Computed values

| formula | symmetry | theory | result |
|---|---|---|---|
| PbLuCuSe$_{3}$ | Cmcm | r2SCAN with spin-orbit coupling | spin splitting at the valence edge in r2SCAN 0.000 meV; Rashba coefficient of the valence edge in r2SCAN 0.00 eV Å; spin splitting at the conduction edge in r2SCAN 0.000 meV; Rashba coefficient of the conduction edge in r2SCAN 0.00 eV Å; valley splitting of the valence edge in r2SCAN 0.000 meV |
| PbThF$_{6}$ | P$\bar{6}$ | r2SCAN with spin-orbit coupling | spin splitting at the valence edge in r2SCAN 0.000 meV; Rashba coefficient of the valence edge in r2SCAN 0.00 eV Å; spin splitting at the conduction edge in r2SCAN 326 meV; valley splitting of the valence edge in r2SCAN 0.000 meV |
| TlCaI$_{3}$ | Cmcm | r2SCAN with spin-orbit coupling | spin splitting at the valence edge in r2SCAN 0.000 meV; Rashba coefficient of the valence edge in r2SCAN 0.00 eV Å; spin splitting at the conduction edge in r2SCAN 0.000 meV; Rashba coefficient of the conduction edge in r2SCAN 0.00 eV Å; valley splitting of the valence edge in r2SCAN 0.000 meV |
| Cs$_{2}$PdBi$_{2}$ | Cmcm | r2SCAN with spin-orbit coupling | spin splitting at the valence edge in r2SCAN 0.000 meV; Rashba coefficient of the valence edge in r2SCAN 0.00 eV Å; spin splitting at the conduction edge in r2SCAN 0.000 meV; Rashba coefficient of the conduction edge in r2SCAN 0.00 eV Å; valley splitting of the valence edge in r2SCAN 0.000 meV |
| Cs$_{2}$KAuF$_{6}$ | I4/mmm | r2SCAN with spin-orbit coupling | spin splitting at the valence edge in r2SCAN 0.000 meV; Rashba coefficient of the valence edge in r2SCAN 0.00 eV Å; spin splitting at the conduction edge in r2SCAN 0.000 meV; Rashba coefficient of the conduction edge in r2SCAN 0.00 eV Å; valley splitting of the valence edge in r2SCAN 0.000 meV |
| SbB3S6 | R3 | r2SCAN with spin-orbit coupling | spin splitting at the valence edge in r2SCAN 0.000 meV; spin splitting at the conduction edge in r2SCAN 55 meV; valley splitting of the valence edge in r2SCAN 0.000 meV |
| Na$_{3}$LaBi$_{2}$ | P$\bar{3}$m1 | r2SCAN with spin-orbit coupling | spin splitting at the valence edge in r2SCAN 0.000 meV; Rashba coefficient of the valence edge in r2SCAN 0.00 eV Å; spin splitting at the conduction edge in r2SCAN 0.000 meV; Rashba coefficient of the conduction edge in r2SCAN 0.00 eV Å; valley splitting of the valence edge in r2SCAN 0.000 meV |